Computed values

crystal; system; theory; remark; result
CHCHCCHCHC* dissociation into CHCHCCH* and CHC* on Rh(100); -; harmonic transition-state theory on r2SCAN+rVV10//rev-vdW-DF2; the same calculation in rev-vdW-DF2 missed its lab check on barriers; "lg(k_fwd/s⁻¹) at 200 °C 3.1; lg(k_fwd/s⁻¹) at 300 °C 4.9; lg(k_fwd/s⁻¹) at 400 °C 6.1; log10 of the backward rate constant in site⁻¹ s⁻¹ at 300 °C and unit coverages 1.4"
reaction MoCp2Cl2* + Al* → MoCp2Cl* + AlCl* on Mo(110) precovered with 14.3 Al per nm²; surface cell area 1.75 nm²; harmonic transition-state theory on rev-vdW-DF2; "this method missed its lab check on clean surfaces' barriers; the barrier may be too high, as the path starts above the reactants' lowest state; a lower path, on which other bonds change too, may exist; may be too fast, as any rise to the separated fragments isn't counted"; "log10 of the forward rate coefficient in s⁻¹ per surface site at 200 °C, for unit coverages of the reactants 3.2; log10 of the forward rate coefficient in s⁻¹ per surface site at 300 °C, for unit coverages of the reactants 4.5; log10 of the forward rate coefficient in s⁻¹ per surface site at 400 °C, for unit coverages of the reactants 5.4"
conversion of adsorbed Ru(cymene)(chd) into adsorbed Ru(cyclo[C(CH(CH₂)(CH₃))CHCHC(CH₃)CHCH])(chd) and adsorbed H on Ru(101̄5) precovered with 5.9 NH per square nanometre; 1.69 nm² cell, chd: 1,3-cyclohexadiene, cymene: p-cymene; harmonic transition-state theory on r2SCAN+rVV10//rev-vdW-DF2; "the same calculation in rev-vdW-DF2 missed its lab check on clean surfaces' barriers; the layer rearranges into a higher form than its reference, and a lower one may exist; an adsorbate's ring lies on the surface, and has nearly left its metal; an adsorbed state may be short-lived; the search may have missed a lower arrangement of the layer; a lower path, on which other bonds change too, may exist; may be too fast, as any rise to the separated fragments isn't counted"; "lg(k_fwd/s⁻¹) at 200 °C 3.5; lg(k_fwd/s⁻¹) at 300 °C 5.0; lg(k_fwd/s⁻¹) at 400 °C 6.1"